Calculated properties

1. RuP (ruthenium monophosphide), (100)-oriented slab, ca. 8 Å thick, outermost phosphorus exchanged for antimony: DFT (PBE) average DOS within approximately ±0.2 eV of the Fermi level 0.747 states/eV per atom